DFT results

Crystal, Space group, Theory, Reflectance at 450 nm [%], Reflectance at 550 nm [%], Reflectance at 633 nm [%], Reflectance at 650 nm [%]
Al₂Sr₃Zn₇, "R3̄m, rhombohedral", r2SCAN meta-GGA, 64, 64, 69, 70
Ge₂RhY, "R3̄m, rhombohedral", r2SCAN meta-GGA, 42, 39, 48, 50
BC₂La₂, "C2/m, monoclinic", r2SCAN meta-GGA, 23, 21, 22, 22
Ga₅Mg₂Zn₄, "Immm, orthorhombic", r2SCAN meta-GGA, 84, 83, 84, 84
Ca₅LaMg₆, "Immm, orthorhombic", r2SCAN meta-GGA, 52, 62, 58, 58
Au₂Ga₃La, "C2/m, monoclinic", r2SCAN meta-GGA, 54, 56, 59, 59
trieuropium tetrasulfide (Eu₃S₄), "I4̄3d, cubic", r2SCAN meta-GGA, 21, 14, 11, 10
Ba₃Ga₄Ir₄, "I4̄3m, cubic", r2SCAN meta-GGA, 31, 49, 52, 51
Pd3Zn3Al, R-3m, r2SCAN meta-GGA, 49, 75, 80, 80
Al₇Ga₂W₂, "C2/m, monoclinic", r2SCAN meta-GGA, 50, 50, 48, 49
Ca2Ag2In, C2/c, r2SCAN meta-GGA, 67, 69, 71, 71
CoRhSe₄, "P2/m, monoclinic", r2SCAN+rVV10, 50, 49, 47, 46
BiCrSe₂, "R3̄m, rhombohedral", r2SCAN+rVV10, 42, 44, 42, 42
S₃SeTi₂, "R3̄m, rhombohedral", r2SCAN+rVV10, 22, 41, 46, 46
Ca₂In₂LaNi₄, "C2/m, monoclinic", r2SCAN meta-GGA, 53, 55, 57, 56
IrLa₂PdZn, "P4/nmm, tetragonal", r2SCAN meta-GGA, 51, 51, 59, 59
AgSr₄, "Pm3̄m, cubic", r2SCAN meta-GGA, 56, 71, 71, 71
Cu₂Ga₂Mg₇, "C2/m, monoclinic", r2SCAN meta-GGA, 80, 81, 81, 80
arsenic (As), "P3̄m1, trigonal", r2SCAN+rVV10, 39, 36, 35, 35
Ga₆YZr, "P4/mmm, tetragonal", r2SCAN meta-GGA, 67, 62, 63, 62
BiMg₆Pd₂, "Immm, orthorhombic", r2SCAN meta-GGA, 63, 70, 70, 71
Ga₃Ni₄, "R3̄, rhombohedral", r2SCAN meta-GGA, 38, 45, 53, 54
Mg2Ag3Ge, P63/mmc, r2SCAN meta-GGA, 68, 66, 69, 69
AgAl₂Sc₂, "C2/m, monoclinic", r2SCAN meta-GGA, 42, 48, 56, 57